First-principles data

We ran DFT (r2SCAN) on NbTi2ZrN4 [P2/m, monoclinic] and found that its density of states within about 0.2 eV of the Fermi level is 0.405 states/eV per atom.
We ran DFT-PBE on Ru2Si [Pnma, orthorhombic] and found that its density of states within about 0.4 eV of the Fermi level is 0.771 states/eV per atom.